Calculated properties

Hf0.5Zr0.5O2:Ba (Pca2₁, 3.12% cation-site substitution, 1.56% of O sites vacant for charge balance), clamped to the polar phase's (111) plane at -2% biaxial strain, in its own lowest orientation, one quasi-random Zr16Hf15BaO63 cell / r2SCAN+rVV10 / effective coordination number of O 3.3 / mean bond length of O 2.123 Å
cubic (B1) Zn0.67Mg0.33O with 8.33% Na on the cation sublattice and 4.17% compensating vacancies on the O sublattice, stress-free, one quasi-random Zn28Mg16Na4O46 cell / r2SCAN+rVV10 / effective coordination number of O 5.7 / mean bond length of O 2.109 Å
Cr-doped antipolar orthorhombic Pbca Hf0.5Zr0.5O2 with 12.5% Cr on the cation sites and 3.12% charge-compensating O vacancies on the O sites, stress-free, one quasi-random Hf14Zr14Cr4O62 cell / r2SCAN+rVV10 / effective coordination number of O 3.4 / mean bond length of O 2.117 Å